Compound & Space group & System & Functional & Result \\
\hline
Lu₃Y₂GaN₆ & P-6m2 & fixed Sc₃Y₂GaN₆ cell & r2SCAN & average distance from each atom to its closest neighbor 2.158 Å; mean distance d_avg of the 5 nearest atoms from the Lu site 2.235 Å \\
VW₃CN₃ & Amm2 & fixed NbW₃CN₃ cell & r2SCAN & average distance from each atom to its closest neighbor 2.187 Å; mean distance d_avg of the 6 nearest atoms from the V site 2.190 Å \\
Au2Cu2SnSb & I4mm & +2% biaxial strain in the (001) plane, other dimensions held & r2SCAN & average distance from each atom to its closest neighbor 2.712 Å; shortest bond length from Sb to its first coordination sphere 2.820 Å; distance from antimony to the furthest atom in its first coordination sphere 3.045 Å \\
Ba₃SnO & Pm-3m & fixed Sr₃SnO cell & r2SCAN & average distance from each atom to its closest neighbor 2.786 Å; mean distance d_avg of the 2 nearest atoms from the Ba site 2.573 Å \\
ScY2AlO6 & C2/m & on the lattice of ScIn2AlO6 & HSE06 & average distance from each atom to its closest neighbor 1.958 Å; mean distance d_avg of the 5 nearest atoms from the Y site 2.268 Å \\
W₃Ta & R-3m & fixed W₃Fe cell & r2SCAN & average distance from each atom to its closest neighbor 2.680 Å; mean distance d_avg of the 8 nearest atoms from the Ta site 2.688 Å \\
Pb₂GeSSe₂ & Imm2 & fixed Pb₂SnSSe₂ cell & r2SCAN & average distance from each atom to its closest neighbor 2.816 Å; mean distance d_avg of the 6 nearest atoms from the Ge site 2.962 Å \\
Na₂PbSnCl₆ & R3 & -3% [0001] uniaxial strain, lateral dimensions fixed & r2SCAN & average distance from each atom to its closest neighbor 2.725 Å; shortest bond length from Cl to its first coordination sphere 2.710 Å; distance from chlorine to the furthest atom in its first coordination sphere 3.019 Å \\